Calculated properties

[GFN1-xTB (tight binding)] ZrSi5N8 (space group I-4), +1.6% uniaxial strain along [100], other dimensions held: strain energy = 2.194 meV/atom, applied uniaxial stress (σ > 0 for tension) = 3.944 GPa
[Stillinger-Weber (force field)] CdHgSSe (space group P3m1), (0001) biaxial strain, ε = -2%: strain energy = 7.826 meV/atom, average of the two in-plane principal stresses (tension taken as positive) = -2.429 GPa
[DFT-PBE] Na2Be3S4 (space group P-6m2), +1.2% biaxial strain in the (0001) plane: strain energy = 3.157 meV/atom, average of the two in-plane principal stresses (tension taken as positive) = 1.991 GPa
[DFT-PBE] In5GaAs6 (space group Cm), +1.2% biaxial strain in the (001) plane: strain energy = 2.604 meV/atom, average of the two in-plane principal stresses (tension taken as positive) = 1.223 GPa
[SevenNet-l3i5 (machine-learned potential)] B1 ZrN, (110) biaxial strain, ε = +4.5%: strain energy = 57.76 meV/atom, average of the two in-plane principal stresses (tension taken as positive) = 15.65 GPa
[DFT-PBEsol] ZrCd₂ (space group I4/mmm), (001) biaxial strain, ε = -3% (remark: doubtful): strain energy = 12.41 meV/atom
[DFT-PBE] SnGeTe2 (space group P4/mmm), +1% biaxial strain in the (001) plane: strain energy = 2.081 meV/atom, average of the two in-plane principal stresses (tension taken as positive) = 1.220 GPa
[PBEsol0] NbMnCoAl (space group F4̄3m), (001) biaxial strain, ε = -1.5% (remark: doubtful: it includes the strain energy of another functional's geometry): strain energy = 0.695 meV/atom
[DFT-r2SCAN] MgZn4S5 (space group R3m), -1.2% uniaxial strain along [11-20]: strain energy = 0.850 meV/atom, applied uniaxial stress (σ > 0 for tension) = -1.091 GPa
[PET-OMAD-S+D3(BJ) (machine-learned potential)] trigonal Te, uniaxial strain ε = -0.8% along [112̄0] (remark: doubtful): strain energy = -0.009 meV/atom, applied uniaxial stress (σ > 0 for tension) = -0.008 GPa
[GFN1-xTB (tight binding)] Ti₆CN₅ (space group C2/m), (001) biaxial strain, ε = +1.5%: strain energy = 5.919 meV/atom, average of the two in-plane principal stresses (tension taken as positive) = 5.727 GPa
[PET-OMAD-S (machine-learned potential)] YAlO₃ (space group Imma), uniaxial strain ε = -1.5% along [100]: strain energy = 2.383 meV/atom, applied uniaxial stress (σ > 0 for tension) = -5.101 GPa
[SevenNet-l3i5 (machine-learned potential)] Co₃Ni₃Sb₂ (space group P4mm), uniaxially strained by +1% along [100], zero transverse strain: strain energy = 0.942 meV/atom, applied uniaxial stress (σ > 0 for tension) = 2.322 GPa
[PET-MAD-S 1.6 (machine-learned potential)] Sc₄InN₅ (space group C2/m), (001) biaxial strain, ε = -0.8%: strain energy = 1.946 meV/atom, average of the two in-plane principal stresses (tension taken as positive) = -3.443 GPa
[DFT (LDA)] HgZnTe2 (space group P3m1), -1.5% biaxial strain in the (0001) plane: strain energy = 3.767 meV/atom, average of the two in-plane principal stresses (tension taken as positive) = -1.326 GPa
[PET-MAD-S 1.6 (machine-learned potential)] zinc-blende ZnSe (space group F4̄3m), (001) biaxial strain, ε = +1.2%: strain energy = 1.724 meV/atom, average of the two in-plane principal stresses (tension taken as positive) = 0.968 GPa
[EAM (force field)] NiCoPt2 (space group Cmmm), -1% biaxial strain in the (010) plane: strain energy = 1.300 meV/atom, average of the two in-plane principal stresses (tension taken as positive) = -1.631 GPa
[PET-MAD-S 1.6 (machine-learned potential)] Ir₃Te₅Se (space group Cm), (010) biaxial strain, ε = -1.6%: strain energy = 6.911 meV/atom, average of the two in-plane principal stresses (tension taken as positive) = -2.989 GPa
[DFT-PBEsol] O3-NaScO₂, (0001) biaxial strain, ε = -1.5%: strain energy = 5.820 meV/atom, average of the two in-plane principal stresses (tension taken as positive) = -5.174 GPa
[PET-MAD-S 1.6 (machine-learned potential)] Ru₂PAs (space group Pmc2₁), strained +6.75% in shear between [010] and [001]: strain energy = 14.04 meV/atom, τ_shear = 4.216 GPa
[PET-MAD-S 1.6 (machine-learned potential)] WP2 (space group Cmc21), -2% uniaxial strain along [010]: strain energy = 6.527 meV/atom, applied uniaxial stress (σ > 0 for tension) = -7.085 GPa
[GFN1-xTB (tight binding)] WMoS4 (space group P-6m2), -3% biaxial strain in the (0001) plane (remark: doubtful: it relaxed to a cell whose proportions differ from the given one's by over 8%): strain energy = 22.06 meV/atom, average of the two in-plane principal stresses (tension taken as positive) = -7.168 GPa
[PET-OMat-S (machine-learned potential)] Zn₄SnGeSi₂N₈ (space group P1), (001)-plane biaxial strain: -3%, cell clamped out of plane: strain energy = 27.53 meV/atom, average of the two in-plane principal stresses (tension taken as positive) = -13.37 GPa
[DFT (LDA)] SnGe7Si4 (space group P3m1), +1% biaxial strain in the (0001) plane: strain energy = 2.398 meV/atom, average of the two in-plane principal stresses (tension taken as positive) = 1.786 GPa